Computed values

Compound & System & Theory & Calculated widest gap near the Fermi level [eV] & Calculated gap between filled and empty levels [eV] \\
\hline
gallium selenide (GaSe) & bismuth-on-selenium substitution in a sheet, 1-in-18 replacement & DFT (PBE) & 1.546 & 0.000 \\